{"formula": "clean Si(001)-2×1 at an in-plane strain of −3.0%", "case": "reaction BH3(g) → BH2* + H* (dissociative adsorption) at the two atoms of one dimer (bare Si and bare Si), 2.22 nm² cell", "xc": "RPBE//r²SCAN+rVV10", "remark": "r2SCAN+rVV10 missed its lab check on barriers", "activation barrier (from the adsorbed state) [eV]": 0.08, "transition-state energy (relative to the separated reactants) [eV]": -1.47, "reverse barrier [eV]": 0.04}
{"formula": "a-Si3N4 slab terminated by NH2 (4.3 nm⁻²) and NH (4.3 nm⁻²)", "case": "reaction N-H* + Ru(PhEt)(Et-chd) → N-Ru(Et-chd)(PhEt·H)* (Ru(PhEt)(Et-chd) = (1-ethyl-1,4-cyclohexadiene)(ethylbenzene)ruthenium), 1.16 nm² cell", "xc": "optB88-vdW//r²SCAN+rVV10", "remark": "r2SCAN+rVV10 missed its lab check on barriers; a lower path may exist; crowded by its periodic images; its edge-sharing tetrahedra may be unusually reactive; one patch of a glass that a learned potential made; the adsorbed and transition states count from slightly different forms of the surface; the reference surface relaxed to a lower form; the slab has a lower form", "activation barrier (from the adsorbed state) [eV]": 1.89}
{"formula": "otherwise clean silicon (001) surface with (2×1) terraces separated by rebonded SB steps", "case": "reaction H* + H* → H2(g) (recombinative desorption) at two neighbouring rebonded atoms at a step's foot (Ge-H and Ge-H), 4.73 nm² cell", "xc": "HSE06-D3(BJ)//r²SCAN+rVV10", "remark": "r2SCAN+rVV10 missed its lab check on barriers; a structure isn't fully relaxed; the steps were kept buckled, though a level form with spins is lower in some methods", "activation barrier [eV]": 1.60, "reverse barrier (from the adsorbed products) [eV]": 0.27}
{"formula": "clean TiN (100) facet", "case": "reaction Ru(EtCp)(dmpd) → Ru(dmpd)* + EtCp* (Ru(EtCp)(dmpd) = (2,4-dimethylpentadienyl)(ethylcyclopentadienyl)ruthenium) at a full inhibitor layer of pyridine (bound by pyridine → C5H4N* + ½ H2; 4.5 per nm²), less one molecule per cell,, 1.78 nm² cell", "xc": "rev-vdW-DF2//r²SCAN+rVV10", "remark": "not checked against measurements; from a constrained structure, not a true saddle; its electronic state is in doubt", "activation barrier (from the adsorbed state) [eV]": 6.50}